[MACE-MPA-0 (machine-learned potential)] Al5NiPt2Ru2 (P4/mmm): bulk modulus = 198 GPa
[N12] CaMgO6Ru2 (P312) (remark: not the ground state): bulk modulus = 125 GPa
[PET-OMat-S (machine-learned potential)] AuInScZn (F-43m): bulk modulus = 83 GPa
[PET-OMAD-S (machine-learned potential)] Al2CuTi (R-3m): bulk modulus = 102 GPa
[r2SCAN] C2CrMo2 (C2/m): bulk modulus = 258 GPa
[PET-MAD-S 1.6 (machine-learned potential)] ordered Rb0.25K0.75Cl2 (P1): bulk modulus = 13 GPa
[PBEsol] InPd2Th2 (P4/mbm): bulk modulus = 113 GPa
[HSE06] GeIr2SiTi2 (P-6m2): bulk modulus = 227 GPa